Simulation summary

NaLuS₂ (space group R-3m), p-type transport by HSE06 + SOC → thermopower S with 1e+18 carriers/cm³ at 300 K 488 uV/K, thermopower S with 1e+19 carriers/cm³ at 300 K 295 uV/K, thermopower S with 1e+20 carriers/cm³ at 300 K 140 uV/K, thermopower S with 1e+21 carriers/cm³ at 300 K 67 uV/K
In₂MoO₆ (space group P4₂/mnm), temperature: 600 K by r2SCAN → κph ∥ a 4.0 W m-1 K-1, phonon thermal conductivity along b 4.0 W m-1 K-1, lattice thermal conductivity along the c axis 3.9 W m-1 K-1
LiAg₃Ir₂O₆ (space group C2/m) by r2SCAN (remark: may be too low, without LO-TO splitting) → high-frequency edge of the phonon DOS 618 1/cm
ordered Sr₁.₅Ca₀.₅MnO₄ (space group P4mm), temperature: 300 K by r2SCAN+U → intragrain lattice thermal conductivity along a for a grain size of 100 nm 4.2 W m-1 K-1, lattice contribution to the thermal conductivity along b within one grain of size 100 nm 4.2 W m-1 K-1, intragranular κ_lat along the c axis (grain size 100 nm) 1.9 W m-1 K-1
CsGdMnSe3 (space group Cmcm) by r2SCAN+rVV10 and HSE06 → static relative permittivity 9.8
CrTiO₃ (space group P1) by HSE06 → optical permittivity ε_opt 5.96, n 2.44, linear birefringence 0.146, below-bandgap Fresnel reflectance 0.175, electronic polarizability 7.62 Å³ per formula unit
Tl₂Cu₂NpS₄ (space group C2/m) by r2SCAN → rms displacement u_rms of Np along [100] at T = 298 K 0.082 Å, b-axis RMS displacement of Np at 298 K 0.079 Å, root-mean-square displacement of neptunium along the c axis at 298 K 0.105 Å, rms displacement u_rms of S along [100] at T = 298 K 0.103 Å, b-axis RMS displacement of S at 298 K 0.104 Å, root-mean-square displacement of sulfur along the c axis at 298 K 0.114 Å
SrCdB₂O₅ (space group C2/c) by r2SCAN → √⟨u²⟩ per Cartesian component for Sr at 298 K 0.089 Å, √⟨u²⟩ per Cartesian component for Cd at 298 K 0.085 Å, √⟨u²⟩ per Cartesian component for B at 298 K 0.082 Å, √⟨u²⟩ per Cartesian component for O at 298 K 0.098 Å
Ga₂GeO₅ (space group Pnnm) by r2SCAN → dω_max/dP 5.6 cm-1/GPa, Grüneisen constant of the highest-frequency vibration 0.78, smallest Gruneisen parameter of phonon modes at 50 cm-1 and above -4.7, modulus of volume elasticity 133 GPa
K₃As (space group P6₃/mmc) by r2SCAN + SOC (remark: The undoped crystal's own electrons and holes change the coefficient by 10 μV/K or more up to 10¹⁹ per cm³ at 600 K and up to 10²⁰ at 900 K, and the second set's often at heavier doping and lower temperature too. Those values, of which some even have their sign reversed, hang on the gap, and on giving electrons and holes the same relaxation time. r2SCAN usually makes a gap too narrow. HSE06 gives these bands a gap of 0.71 eV; The holes are so heavy that they may hop rather than move in bands, which the calculation assumes) → intrinsic S at T = 600 K (DOS scattering model) -322 uV/K, intrinsic S at T = 900 K (DOS scattering model) -193 uV/K
Ca₃AsBr₃ (space group Pm-3m), temperature: 300 K by r2SCAN+rVV10 → phonon frequency below which 50% of the heat is carried for a grain size of 100 nm 102 1/cm, phonon frequency below which 90% of the heat is carried for a grain size of 100 nm 174 1/cm
Sr2GaSbO6 (space group Fm-3m), electrons by r2SCAN + SOC → peak thermoelectric power factor per relaxation time at 300 K 2.0 ×10¹⁰ W/(m K² s), peak thermoelectric power factor per relaxation time at 600 K 5.5 ×10¹⁰ W/(m K² s), peak thermoelectric power factor per relaxation time at 900 K 10 ×10¹⁰ W/(m K² s)
CsSi(P₂O₇)F (space group P2₁), electrons in the conduction band by r2SCAN + SOC → thermopower S with 1e+18 carriers/cm³ at 600 K -501 uV/K, thermopower S with 1e+19 carriers/cm³ at 600 K -305 uV/K, thermopower S with 1e+20 carriers/cm³ at 600 K -129 uV/K
Tb3WO6(BO3) (space group P63) by r2SCAN → enthalpy of formation -3.35 eV atom⁻¹
Rb4La3CeSe8 (space group R-3m), at 600 K by r2SCAN+rVV10 → intragrain lattice thermal conductivity along a for a grain size of 100 nm 1.5 W m-1 K-1, lattice contribution to the thermal conductivity along b within one grain of size 100 nm 1.5 W m-1 K-1, intragranular κ_lat along the c axis (grain size 100 nm) 0.77 W m-1 K-1
In(SeO₃)F (space group P-1) by r2SCAN (remark: without LO-TO splitting) → ω_max(Γ) 875 1/cm